DFT (PBEsol) run on HfPb3O8 [Immm] (remark: doubtful: the cell and its end members may not have kept one structure) finished: E_mix (ref. PbO2 and HfO2, both P42/mnm) = 21.60 meV atom⁻¹
PET-MAD-S 1.6+D3(BJ) (machine-learned potential) run on MgCdHgSe3 [Cm] finished: lowest ω_opt(Γ) (< 0 if imaginary) = 29.76 cm^-1, lattice thermal conductivity at room temperature, averaged over x, y and z = 1.181 W/(m K), mean κ_lat of the monoisotopic crystal at room temperature = 1.194 W/(m K)
PET-MAD-S 1.6 (machine-learned potential) run on AgCu2Al3 [P-3m1] finished: second-order elastic constant C11 = 160.4 GPa, second-order elastic constant C12 = 101.0 GPa, second-order elastic constant C13 = 80.17 GPa, second-order elastic constant C33 = 157.5 GPa, second-order elastic constant C44 = 5.36 GPa
PET-OMAD-S (machine-learned potential) run on ZrTaMoSi6 [P2] finished: GH = 113.0 GPa, aggregate Young's modulus Y (VRH) = 275.7 GPa, ν (Hill average) = 0.220, longitudinal wave speed cL in a polycrystal = 6.792 km s⁻¹, transverse elastic wave velocity in the polycrystal = 4.070 km s⁻¹, ΘD (elastic) = 549.6 K
r2SCAN meta-GGA run on Hf2AlC [R-3m] finished: E_form = -0.76 eV per atom
DFT (PBEsol) run on Ta4CSb2P [P-3m1] finished: calculated band gap = 0.00 eV
HSEsol run on Rb2HOBr [P2_1/m] finished: calculated band gap = 4.93 eV
HSE06+D3 run on Hf2ZrS3Se3 [P3m1], at 1 GPa finished: ΔV/V = -4.004 %
HSE03 run on zinc-blende Si0.5Ge0.5, +3% shear strain between [001] and [110] finished: calculated minimum direct energy gap = 2.151 eV
PBEsol+D3(BJ) run on Al2B4N5Sb [R3], on the lattice of Al2B4N5As finished: calculated minimum direct energy gap = 2.701 eV
r2SCAN meta-GGA run on Ag2H6N2IBr [Pm] finished: E_form = -0.42 eV per atom
rVV10 run on V2S5 [P21/m], +1% biaxial strain in the (001) plane (remark: without LO-TO splitting) finished: top zone-centre optical mode = 530 cm^-1
DFT (PBEsol) run on ScNb3Zr2 [P-62m], on the lattice of ScHf3Zr2 (remark: without LO-TO splitting) finished: top zone-centre optical mode = 209 cm^-1
PBEsol+DMFT run on SrNiSi [P4/nmm] finished: maximum PM-phase persistent d-shell moment = 0.058 μ_B, highest instantaneous on-site magnetic moment of the d electrons = 0.968 μ_B, m*/m_band = 1.111
PET-OMAD-S (machine-learned potential) run on PbCdSSe [P3m1] finished: GH = 16.45 GPa, aggregate Young's modulus Y (VRH) = 44.02 GPa, second-order elastic constant C11 = 71.18 GPa, second-order elastic constant C12 = 31.49 GPa, second-order elastic constant C13 = 32.95 GPa, second-order elastic constant C33 = 70.87 GPa
BEEF-vdW run on Ti2NbAl9 [P-3m1] finished: atomic volume = 15.8 A^3/atom
HSE06 hybrid DFT run on Lu2RhNi3 [R-3m] finished: E_form = -0.54 eV per atom
HSE06 hybrid DFT run on ordered Hg0.5Zn0.5S0.5Te0.5 [I2_12_12_1] finished: calculated band gap = 1.19 eV
optB86b-vdW run on HfAlSe [P4/nmm] finished: E_form = -0.80 eV per atom
r2SCAN meta-GGA run on Au3SnBi2 [I4/mmm] finished: lowest ω_opt(Γ) (< 0 if imaginary) = 19.27 cm^-1
r2SCAN meta-GGA run on Ca3STe2 [P-3m1] finished: E_form = -2.05 eV per atom
r2SCAN meta-GGA run on SrCuPb [I41md], on the lattice of SrCuGe finished: calculated band gap = 0.00 eV
BEEF-vdW run on Pd2PtIn3 [P-3m1] finished: calculated band gap = 0.00 eV
r2SCAN meta-GGA run on Sc2AgP2O [C2/m] finished: average distance from the Sc site to the atoms in its nearest-neighbour shell = 2.120 Å